Simulation summary

GGA-PBE run on ordered Zr₀.₆Ti₀.₄N (space group R3̄m, no. 166), neutral nitrogen interstitial (Nᵢ), 40-atom host supercell finished: average DOS within approximately ±0.4 eV of the Fermi level = 0.360 states/eV per atom
r2SCAN+D3(BJ) run on Ta3B4 (space group Immm) finished: average DOS within approximately ±0.4 eV of the Fermi level = 0.256 states/eV per atom
GGA-PBEsol run on InGaPSb (space group P3m1, no. 156), tin replacing gallium (SnGa), 1 in every 9, with +2% equibiaxial strain parallel to (0001) in the ordered crystal's frame finished: average DOS within approximately ±0.4 eV of the Fermi level = 0.198 states/eV per atom
LDA (VWN) run on Hf5Si3 (space group P63/mcm), Nb substituting for Hf (15-fold site), 10% Nb finished: average DOS within approximately ±0.4 eV of the Fermi level = 0.573 states/eV per atom
WC run on TaWMoP₃ (space group P3m1, no. 156), neutral phosphorus vacancy (VP) (next to 3 Mo and 3 Ta), 24-atom host supercell finished: average DOS within approximately ±0.4 eV of the Fermi level = 0.515 states/eV per atom
GGA-PBE run on WSi₃C₄ (space group P3m1, no. 156) finished: average DOS within approximately ±0.4 eV of the Fermi level = 0.197 states/eV per atom
LDA run on MoVS₄ (space group P6̄m2, no. 187), antimony replacing vanadium (Sb_V), substitution level 1/4 finished: average DOS within approximately ±0.4 eV of the Fermi level = 0.340 states/eV per atom, M_tot per cell = 0.002 μB, maximum site-projected spin moment = 0.001 μB
r²SCAN run on Cu₂Al₃ (space group P3̄m1, no. 164), germanium replacing aluminum (GeAl) (11-fold site), (0001)-oriented, in-plane biaxial strain of +1.6%, 1 of 27 sites doped finished: average DOS within approximately ±0.4 eV of the Fermi level = 0.265 states/eV per atom
vdW-DF run on half-Heusler MgPtSb finished: average DOS within approximately ±0.4 eV of the Fermi level = 0.399 states/eV per atom
optB88-vdW run on W₂MoSi₆ (space group Fmmm, no. 69) finished: average DOS within approximately ±0.4 eV of the Fermi level = 0.129 states/eV per atom
GGA-PBE run on ordered Si₀.₅Ge₀.₂₅Sn₀.₂₅ (space group P3m1, no. 156), neutral tin vacancy (VSn), 36-atom host supercell finished: average DOS within approximately ±0.4 eV of the Fermi level = 0.219 states/eV per atom
GGA-PBEsol run on Ti₂Pt₂GeSi (space group Pmn2₁, no. 31), gallium replacing silicon (GaSi), substitution level 1/4 finished: average DOS within approximately ±0.4 eV of the Fermi level = 0.520 states/eV per atom
r²SCAN run on ordered TaAs₀.₅P₀.₅ (space group Imm2, no. 44) finished: average DOS within approximately ±0.4 eV of the Fermi level = 0.175 states/eV per atom
PBE+D3(BJ) run on Si₂CGe (space group Cm, no. 8), neutral antisite silicon on the carbon sublattice (SiC) (site 3 of 3), 36-atom host supercell finished: average DOS within approximately ±0.4 eV of the Fermi level = 0.116 states/eV per atom
SCAN run on Zr₄Sc₂GaTe₂ (space group Amm2, no. 38) finished: average DOS within approximately ±0.4 eV of the Fermi level = 0.467 states/eV per atom
GGA-PBEsol run on L12 YAl3 (space group Pm-3m) finished: average DOS within approximately ±0.4 eV of the Fermi level = 0.312 states/eV per atom
LDA (VWN) run on MgAg₂ (space group Fd3̄m, no. 227) finished: average DOS within approximately ±0.4 eV of the Fermi level = 0.393 states/eV per atom
GGA-PBE run on BaFe2Al9 (space group P6/mmm) (remark: doubtful) finished: average DOS within approximately ±0.4 eV of the Fermi level = 0.532 states/eV per atom
r²SCAN run on Zr₂TiNbSi₄ (space group Pm, no. 6) finished: average DOS within approximately ±0.4 eV of the Fermi level = 0.391 states/eV per atom
GGA-PBE run on Mg2AuCu3 (space group R-3m), neutral Mg-on-Au antisite, under -0.75% of biaxial strain in the (0001) plane ({111} on the underlying cubic axes), 24-atom cell finished: average DOS within approximately ±0.4 eV of the Fermi level = 0.377 states/eV per atom
GGA-PBEsol run on ordered W₀.₈Mo₀.₂ (space group C2/m, no. 12) finished: average DOS within approximately ±0.4 eV of the Fermi level = 0.518 states/eV per atom
GGA-PBEsol run on Pt₆ZnSn (space group P4/mmm, no. 123) finished: average DOS within approximately ±0.4 eV of the Fermi level = 0.649 states/eV per atom
r²SCAN run on CsMn₂P₂ (space group I4/mmm, no. 139), neutral phosphorus interstitial (Pᵢ), 25-atom host supercell (remark: doubtful: the run may have ended in a false, metastable or unconverged electronic or spin state) finished: average DOS within approximately ±0.4 eV of the Fermi level = 0.550 states/eV per atom, spin polarization near the Fermi level = -46.17 %, M_tot per cell = 17.57 μB, maximum site-projected spin moment = 1.988 μB
LDA run on rock-salt HfN (space group Fm-3m), neutral Hf vacancy, 32-atom cell finished: average DOS within approximately ±0.4 eV of the Fermi level = 0.279 states/eV per atom